Simulation summary

Task: estimate the DFT-r2SCAN result for an aluminum-on-gallium substitution in zinc-blende GaSb [F-43m] (neutral charge state).
Answer: displacement of Al from the lattice site 0.00 Å